Compound; System; Method; Remark; Result
bare ruthenium(0001); "reaction Hf(MeCp)2Me(OMe) → C14H19HfO* + H* (by C-H scission; Hf(MeCp)2Me(OMe) = methoxo(methyl)bis(methylcyclopentadienyl)hafnium), 1.01 nm² cell, gas at 10 Pa"; transition-state theory on r2SCAN+rVV10; "this method missed its lab check on sticking probabilities; crowded by its periodic images; other bonds change too; the adsorbed molecule has a nearly broken bond"; "Arrhenius activation energy of the surface reaction starting from the adsorbed state at 250 °C 0.07 eV; log10(ν / s⁻¹) of the reaction out of the adsorbed state at 250 °C 13.2; log10[k(250 °C)/s⁻¹] for the adsorbed precursor state reacting 12.6"
TiN(100) (clean surface); "reaction [C6H5N]H* + InCp → [C6H5N]In* + CpH (InCp = (cyclopentadienyl)indium) at a full inhibitor layer of aniline (bound by aniline → C6H6N* + ½ H2; 4.5 per nm²), less one molecule per cell,, 1.78 nm² cell, gas at 10 Pa"; transition-state theory on rev-vdW-DF2//r2SCAN+rVV10; "not checked against measurements; its electronic state is in doubt; with estimated vibrations"; "Arrhenius activation energy of the surface reaction starting from the adsorbed state at 250 °C 1.42 eV; log10[k(250 °C)/s⁻¹] for the adsorbed precursor state reacting -1.2"
amorphous HfO2 with 6.7 OH per nm²; "reaction O-H* + InMe3 → O-InMe2* + CH4 (InMe3 = trimethylindium) at a full inhibitor layer of butanethiol (bound by BuSH + OH* → C4H9S* + H2O; 3.3 per nm²), less one molecule per cell,, 1.19 nm² cell, gas at 10 Pa"; transition-state theory on ωB97M-V//r2SCAN+rVV10; "not checked against measurements; one patch of a glass that a learned potential made; with estimated vibrations"; "Arrhenius activation energy of the surface reaction starting from the adsorbed state at 250 °C 0.97 eV; log10[k(250 °C)/s⁻¹] for the adsorbed precursor state reacting 3.8; common logarithm of the rate coefficient for the reverse process (per second) at 250 °C -4.6; activation energy from the local Arrhenius slope for gaseous product desorption at 250 °C 0.08 eV; log10 of the desorption rate constant of the gaseous product in s⁻¹ at 250 °C 12.1; log10 of the probability of reaction per gas-surface collision at 250 °C -4.4"
bare tungsten(110); "reaction Mo(cht)(CO)3 → C10H7MoO3* + H* (by C-H scission; Mo(cht)(CO)3 = tricarbonyl(cycloheptatriene)molybdenum) at a full inhibitor layer of butanethiol (bound by BuSH → C4H9S* + ½ H2; 6.1 per nm²), 1.48 nm² cell, gas at 10 Pa"; transition-state theory on r2SCAN+rVV10; "not checked against measurements; from a constrained structure, not a true saddle; its electronic state is in doubt; the inhibitors move aside, over an unknown barrier; with estimated vibrations"; "Arrhenius activation energy of the surface reaction starting from the adsorbed state at 250 °C 6.81 eV; log10(ν / s⁻¹) of the reaction out of the adsorbed state at 250 °C 9.4; log10[k(250 °C)/s⁻¹] for the adsorbed precursor state reacting -56.2"
amorphous SiO₂ with 4.1 OH/nm² after O-H* + Ru(cymene)(chd) → O-Ru(cymene)(chd·H)*; reaction Ru(cymene)(chd·H)* + H2 → RuH(cymene)(chd·H)* + H* (with that H on an atom that held the fragment), 1.45 nm² cell, gas at 10 Pa; transition-state theory on rev-vdW-DF2//r2SCAN+rVV10; "not checked against measurements; a lower path may exist; one patch of a glass that a learned potential made; the precursor's own reaction is doubtful; the slab has a lower form"; "Arrhenius activation energy of the surface reaction starting from the adsorbed state at 250 °C 1.07 eV; log10[k(250 °C)/s⁻¹] for the adsorbed precursor state reacting -0.5; log₁₀ of the forward reaction rate per surface site (s⁻¹) at 250 °C, back reaction ignored -6.9"
bare copper(111); "reaction HfCp(NMe2)3 → C11H22HfN3* + H* (by C-H scission; HfCp(NMe2)3 = (cyclopentadienyl)tris(dimethylamido)hafnium) at a full inhibitor layer of butyltrihydroxysilane (bound by Si(nBu)(OH)3 → SiC4H11O3* + ½ H2; 5.4 per nm²), 1.48 nm² cell, gas at 10 Pa"; transition-state theory on r2SCAN+rVV10; "not checked against measurements; a surface atom is drawn up, over an unknown barrier; from a constrained structure, not a true saddle; the reference layer relaxed to a lower form; with estimated vibrations"; "Arrhenius activation energy of the surface reaction starting from the adsorbed state at 250 °C 3.94 eV; log10(ν / s⁻¹) of the reaction out of the adsorbed state at 250 °C 12.7; log10[k(250 °C)/s⁻¹] for the adsorbed precursor state reacting -25.2; log10 of the probability of reaction per gas-surface collision at 250 °C -39.9"